According to HSE06 hybrid DFT, 1T-CrTe2 has a theoretical energy gap of 0.00 eV.